Calculated properties

| Crystal | Space group | Functional | Result |
|---|---|---|---|
| In₂SnSTe₂ | P3m1 | GGA-PBEsol | elastic constant C33 50.66 GPa; elastic constant C44 14.73 GPa; Poisson's ratio (Hill average) 0.369; longitudinal speed of sound in a polycrystal 3.023 km/s; transverse speed of sound in a polycrystal 1.379 km/s; elastic Debye temperature 153.7 K |
| Mo₃Ru₂Ni | P-6m2 | HSEsol | elastic constant C33 534.1 GPa; elastic constant C44 118.9 GPa; Poisson's ratio (Hill average) 0.333; longitudinal speed of sound in a polycrystal 6.425 km/s; transverse speed of sound in a polycrystal 3.216 km/s; elastic Debye temperature 450.1 K |
| Pb₅SSe₂Te₂ | R-3m | GGA-PBEsol | elastic constant C33 71.79 GPa; elastic constant C44 47.23 GPa; Poisson's ratio (Hill average) 0.260; longitudinal speed of sound in a polycrystal 3.293 km/s; transverse speed of sound in a polycrystal 1.875 km/s; elastic Debye temperature 200.3 K |
| SnIn4Te7 | P-3m1 | rVV10 | elastic constant C33 39.35 GPa; elastic constant C44 8.07 GPa; Poisson's ratio (Hill average) 0.357 |
| BaLaZn₂Ge₂ | P-3m1 | HSE | elastic constant C33 91.30 GPa; elastic constant C44 36.42 GPa; Poisson's ratio (Hill average) 0.199; longitudinal speed of sound in a polycrystal 4.357 km/s; transverse speed of sound in a polycrystal 2.671 km/s; elastic Debye temperature 298.2 K |
| LaScCuSi2 | I-4m2 | GGA-PBEsol | elastic constant C33 143.1 GPa; elastic constant C44 49.09 GPa; Drude plasma energy (mean over directions) 2.858 eV; Drude plasma energy (in the basal plane) 2.402 eV; Drude plasma energy (along c) 3.601 eV; resistivity times mean free path, ρλ (mean over directions) 21.55 10⁻¹⁶ Ω m² |
| Pt4Pd | R-3m | GGA-PBEsol | elastic constant C33 381.5 GPa; elastic constant C44 52.95 GPa; Poisson's ratio (Hill average) 0.384; longitudinal speed of sound in a polycrystal 4.290 km/s; transverse speed of sound in a polycrystal 1.862 km/s; elastic Debye temperature 254.4 K |
| La₂Pd₂PAsO₂ | P4mm | r²SCAN | elastic constant C33 107.3 GPa; elastic constant C44 37.86 GPa; Poisson's ratio (Hill average) 0.304; longitudinal speed of sound in a polycrystal 4.585 km/s; transverse speed of sound in a polycrystal 2.431 km/s; elastic Debye temperature 306.7 K |